Within RPBE-D3//r2SCAN+rVV10, HCl adsorbed on an amorphous HfO2 surface carrying 6.7 F per nm² (coverage 0.84 per nm², intact) (remark: not checked against measurements; one small patch, and a learned potential made the glass; the surface is metastable, as it has a lower form; at best metastable, as a reacted form is lower in r2SCAN+rVV10) is found to have an adsorption energy (negative if bound) of -0.38 eV.

ZnEt2 adsorbed on Mo(110), with half a layer of O in threefold hollows (2×1) (coverage 0.89 per nm², intact) was studied in rev-vdW-DF2 (remark: not checked against measurements; at best metastable, as a reacted form is lower in r2SCAN+rVV10), where its adsorption energy (negative if bound) equals -1.01 eV.

SiMe2Cl2 adsorbed on amorphous SiO2 with 4.1 OH per nm² (coverage 0.69 per nm², intact) was studied in rev-vdW-DF2//r2SCAN+rVV10 (remark: the same calculation in r2SCAN+rVV10 missed its lab check; one small patch, and a learned potential made the glass; the surface is metastable, as it has a lower form), where its adsorption energy (negative if bound) equals -0.75 eV.

RuO4 adsorbed on an amorphous Al2O3 surface carrying 7.2 F per nm² (coverage 0.90 per nm², intact) was studied in HSE06-D3//r2SCAN+rVV10 (remark: not checked against measurements; one small patch, and a learned potential made the glass; the surface is metastable, as it has a lower form), where its adsorption energy (negative if bound) equals -0.91 eV.

Within RPBE-D3//r2SCAN+rVV10, adsorbed MoO2Cl2 on 4H-SiC(0001):H with every surface Si site bearing one H (coverage 1.02 per nm², intact) (remark: not checked against measurements) is found to have an adsorption energy (negative if bound) of -0.36 eV.

Within rev-vdW-DF2, SiH2I2 adsorbed at the (011) face of PtSi with Si termination (axis convention b < a < c) (remark: this method missed its lab check) is found to have an adsorption energy (negative if bound) of -0.58 eV and a formation energy (against HI(g), SiH4(g) and H2(g)) of -1.91 eV.

Within ωB97M-V//r2SCAN+rVV10, BCl3 adsorbed on amorphous InGaZnO4 with 6.9 OH per nm² (coverage 0.86 per nm², intact) (remark: not checked against measurements; one small patch, and a learned potential made the glass; the surface is metastable, as it has a lower form; a bond of the surface opens) is found to have an adsorption energy (negative if bound) of -2.45 eV.

W(110) with adsorbed BH2Cl was studied in optB88-vdW//rev-vdW-DF2 (remark: the same calculation in rev-vdW-DF2 missed its lab check), where its adsorption energy (negative if bound) equals -2.70 eV and its formation energy (against BH3(g), HCl(g) and H2(g)) equals -3.66 eV.

Within vdW-DF2, cyclohexene adsorbed on bare Cu(111) (coverage 1.14 per nm², intact) (remark: the same calculation in r2SCAN+rVV10 missed its lab check) is found to have an adsorption energy (negative if bound) of -0.47 eV.

Within rev-vdW-DF2, atomic F on O-precovered Ru(0001) (11.8 O/nm²) (1.02 nm² cell) (remark: this method missed its lab check on clean surfaces) is found to have an adsorption energy (negative if bound) of -3.49 eV and a change in adsorption energy from the clean surface (positive if weaker) of 0.79 eV.

Within ωB97M-V//r2SCAN+rVV10, SiPh(OMe)3 adsorbed on hydroxylated anatase TiO2(001), with 4.7 terminal OH per nm² (coverage 0.39 per nm², intact) (remark: not checked against measurements; the real surface's reconstruction is left out) is found to have an adsorption energy (negative if bound) of -1.65 eV.

Pt(MeCp)Me3 adsorbed on Si(110), with one H on each top Si atom (coverage 0.80 per nm², intact) was studied in HSE06-D3//r2SCAN+rVV10 (remark: not checked against measurements), where its adsorption energy (negative if bound) equals -0.61 eV.

SiMe3(NMe2) adsorbed on amorphous Si3N4 with 4.3 NH2 and 4.3 NH per nm² (coverage 0.86 per nm², intact) was studied in RPBE-D3//r2SCAN+rVV10 (remark: not checked against measurements; one small patch, and a learned potential made the glass; the surface is metastable, as it has a lower form), where its adsorption energy (negative if bound) equals -0.74 eV.

SiH4 adsorbed on Ni/Si-terminated NiSi(111) was studied in r2SCAN+rVV10//rev-vdW-DF2 (remark: the same calculation in rev-vdW-DF2 missed its lab check), where its adsorption energy (negative if bound) equals -0.28 eV.

RhCl(CO)2* on O-precovered Rh(111), 9.9 O nm⁻² (1.01 nm² cell) was studied in optB88-vdW//rev-vdW-DF2 (remark: the same calculation in rev-vdW-DF2 missed its lab check on clean surfaces; the layer rearranges into a higher form than its reference, and a lower one may exist; the search may have missed a lower arrangement of the layer), where its adsorption energy (negative if bound) equals -2.07 eV and its change in adsorption energy from the clean surface (positive if weaker) equals 1.46 eV.

Within optB88-vdW//rev-vdW-DF2, IrH(PF3)4 adsorbed on Al/Ir-terminated IrAl(110) (remark: the same calculation in rev-vdW-DF2 missed its lab check) is found to have an adsorption energy (negative if bound) of -0.78 eV and a formation energy (against Ir(s), HF(g), PH3(g) and H2(g)) of -8.92 eV.

an amorphous Si2N2O surface (NH2: 1.7 nm⁻², OH: 3.4 nm⁻², NH: 3.4 nm⁻²) with adsorbed O3 (coverage 0.85 per nm², intact) was studied in HSE06-D3//r2SCAN+rVV10 (remark: not checked against measurements; the gap nearly closes, so it's sensitive to the cell and method; one small patch, and a learned potential made the glass; the surface is metastable, as it has a lower form; at best metastable, as a reacted form is lower in r2SCAN+rVV10), where its adsorption energy (negative if bound) equals -0.27 eV.

Co(iPr-amd)2 adsorbed on Co/Si-terminated CoSi(100) (iPr-amd: N,N'-diisopropylacetamidinate) was studied in RPBE//rev-vdW-DF2 (remark: the same calculation in rev-vdW-DF2 missed its lab check; close to its periodic image, so may depend on the cell's size; may be bound too weakly, as this method favours another spin), where its adsorption energy (negative if bound) equals -0.25 eV and its formation energy (against Co(s), CH4(g), NH3(g) and H2(g)) equals 18.19 eV.

Within ωB97M-V//r2SCAN+rVV10, H2S on GaN(10-10) with each top-layer Ga capped by one F and each top-layer N by one H (coverage 1.01 per nm², intact) (remark: not checked against measurements) is found to have an adsorption energy (negative if bound) of -0.52 eV.

Within RPBE-D3//r2SCAN+rVV10, O3 adsorbed on Ge(100)-(2×1), with one H on each dimer atom (coverage 0.78 per nm², intact) (remark: not checked against measurements; at best metastable, as a reacted form is lower in r2SCAN+rVV10; a bond of the surface opens) is found to have an adsorption energy (negative if bound) of -1.53 eV.

Within r2SCAN+rVV10, (2,4-dimethylpentadienyl)(ethylcyclopentadienyl)ruthenium adsorbed on bare TiN(100) (coverage 0.86 per nm², intact) (remark: this method missed its lab check) is found to have an adsorption energy (negative if bound) of -1.08 eV.

Within r2SCAN+rVV10//rev-vdW-DF2, adsorbed CH4 on the silicon-terminated (210) surface of TiSi (indexed with b < c < a) (remark: the same calculation in rev-vdW-DF2 missed its lab check) is found to have an adsorption energy (negative if bound) of -0.29 eV.